The etch step (*Si)3Si(CH3) + HF(g) + HF(g) → (*Si)2SiF(CH3) + *SiH + HF(g) (HF breaking the Si-Si back bond, with a second HF as the proton's relay) on CH₃-passivated Si(111) with one CH₃ per outermost Si atom (1.15 nm² cell) was studied in rev-vdW-DF2//r2SCAN+rVV10 (remark: r2SCAN+rVV10 missed its lab check on barriers), where its reaction barrier measured from the adsorbed initial state equals 1.80 eV, its barrier height relative to the separated reactants equals 1.34 eV, its activation energy of the reverse reaction starting from the adsorbed products equals 1.46 eV and its overall E_a (max. rise from any state to a later one, incl. desorption) equals 1.80 eV.

Within HSE06-D3(BJ)//r2SCAN+rVV10, the etch step (*O)2SiF2 + HF(g) + NH3(g) → (*O)SiF3 + *OH + NH3(g) (HF breaking the Si-O back bond, with NH3 as the proton's relay) on amorphous SiO2 with 4.1 F per nm² (at the Si that starts bonded to F at 1.56, F at 1.58, O at 1.60 and O at 1.61 Å, whose 1.61 Å bond breaks, 1.45 nm² cell) (remark: r2SCAN+rVV10 missed its lab check on barriers; a barrierless path may exist; a higher saddle may lie on the way; a lower adsorbed state, with the proton already passed, may exist; one patch of a glass that a learned potential made; one site of one small amorphous model; the saddle covers only a later part of the step; the surface is metastable, as it has a lower form) is found to have a reaction barrier measured from the adsorbed initial state of 0.25 eV and an overall E_a (max. rise from any state to a later one, incl. desorption) of 0.91 eV.

The reaction N-H* + WCl5 → N-WCl4* + HCl (first ligand exchange) on β-Si₃N₄(0001) with 6.0 surface NH₂ and 6.0 surface NH species per square nanometre (1.50 nm² cell) was studied in RPBE//r2SCAN+rVV10 (remark: r2SCAN+rVV10 missed its lab check on barriers; a lower path may exist), where its activation barrier relative to an intermediate equals 0.52 eV, its transition state energy with respect to the isolated reactants equals 0.62 eV and its barrier for the back reaction out of an intermediate equals 0.28 eV.

Within RPBE//r2SCAN+rVV10, the ligand transfer F* + SiHCl(CH3)2 → Cl* + SiHF(CH3)2, which hands Cl to a top Al atom (originally bonded to 2 O and 2 F) on a-Al₂O₃ with an areal fluorine density of 7.2×10¹⁴ cm⁻² (1.11 nm² cell) (remark: r2SCAN+rVV10 missed its lab check on barriers; one patch of a glass that a learned potential made; the barrier may be largely the molecule's release from another site; the surface is metastable, as it has a lower form) is found to have a reaction barrier with respect to the adsorbed reactant of 0.85 eV, a TS energy relative to separated reactants of 0.79 eV and an activation energy of the reverse reaction, measured from the adsorbed products of 0.56 eV.

The reaction SiMe2(nBu)(NMe2) → SiMe2(nBu)* + NMe2* (SiMe2(nBu)(NMe2) = butyl(dimethylamino)dimethylsilane) on a-HfO₂ slab with 6.7 surface OH per nm² (1.19 nm² cell) was studied in rev-vdW-DF2//r2SCAN+rVV10 (remark: r2SCAN+rVV10 missed its lab check on barriers; a lower path may exist; crowded by its periodic images; one patch of a glass that a learned potential made), where its energy barrier with respect to the adsorbed state equals 1.68 eV.

Within RPBE//r2SCAN+rVV10, the etch step NF3(g) → F (on 1 Ge) + NF2 (on 1 Ge) (NF3 breaking its N-F bond) on bare Ge(100), with buckled dimers (p(2×2)) (1.28 nm² cell) (remark: not checked against measurements) is found to have a reaction barrier with respect to the adsorbed reactant of 0.13 eV, a TS energy relative to separated reactants of 0.32 eV, a reverse barrier of 2.80 eV and a maximum energy climb along the reaction path, from any state to a later one of 0.32 eV.

Within r2SCAN+rVV10, the reaction Cl* + H* → HCl(g) (recombinative desorption) at two top atoms that surface each other across a trough (Ga-Cl and N-H) on GaN (101̄0) surface, otherwise clean (1.32 nm² cell) (remark: this method missed its lab check on barriers; no saddle was found) is found to have an activation energy E_a of 2.87 eV.

Within RPBE//r2SCAN+rVV10, the reaction C6H18NSi2* + H2 → SiMe3(NHSiMe3) + H* at a full inhibitor layer of hexamethyldisilazane (bound by SiMe3(NHSiMe3) → Si2C6H18N* + ½ H2; 1.7 per nm²) on bare TiN(100) (1.78 nm² cell) (remark: r2SCAN+rVV10 missed its lab check on layers' densities and losses) is found to have an energy barrier with respect to the adsorbed state of 0.51 eV, a TS energy relative to separated reactants of 0.52 eV, a ΔE_rxn (separated reactants → adsorbed products) of -0.16 eV, an overall energy change of reaction from isolated reactants to isolated products of -1.66 eV and a byproduct desorption energy, E_des of -1.51 eV.

The reaction H* + H* → H2(g) (recombinative desorption) at the two atoms of one dimer (Si-H and Si-H) on otherwise clean Si(001)-2×1, with one Ga atom just under the site (2.36 nm² cell) was studied in RPBE//r2SCAN+rVV10 (remark: r2SCAN+rVV10 missed its lab check on barriers), where its activation energy E_a equals 2.36 eV and its reverse reaction barrier relative to the adsorbed product state equals 0.71 eV.

Within HSE06-D3(BJ)//r2SCAN+rVV10, the reaction Mo(CO)5* + H2 → Mo(CO)5(H2) (which leaves the surface) on Mo(CO)₅* on a-Ta₂O₅ (4.7 OH/nm², formed via Mo(CO)₆ → Mo(CO)₅* + CO) (1.27 nm² cell) (remark: not checked against measurements; one patch of a glass that a learned potential made; the slab has a lower form) is found to have an energy barrier with respect to the adsorbed state of 0.77 eV, a TS energy relative to separated reactants of 0.62 eV, a ΔE_rxn (separated reactants → adsorbed products) of 0.25 eV, an overall energy change of reaction from isolated reactants to isolated products of 1.16 eV and a byproduct desorption energy, E_des of 0.91 eV.

The reaction OH* + CF3COOH → O2CCF3* + H2O (surface group's replacement) on β-Ga₂O₃(010), hydroxylated, terminal OH 5.8 nm⁻², bridging OH 5.8 nm⁻² (1.37 nm² cell) was studied in r2SCAN+rVV10 (remark: not checked against measurements; no saddle was found; the barrier from the intact adsorbed state is unknown), where its barrier height with respect to the start of the path equals 0.00 eV and its effective energy barrier including the desorption step (largest climb from any state to any later state) equals 0.91 eV.

Within rev-vdW-DF2//r2SCAN+rVV10, the reaction MoCl5 → MoCl4* + Cl* at a full inhibitor layer of methanethiol (bound by MeSH → CH3S* + ½ H2; 7.8 per nm²) on Mo (110), bare (1.54 nm² cell) (remark: not checked against measurements; an unconfirmed saddle; the adsorbed precursor is ionized, so this holds only at about one per cell) is found to have an energy barrier with respect to the adsorbed state of 1.39 eV.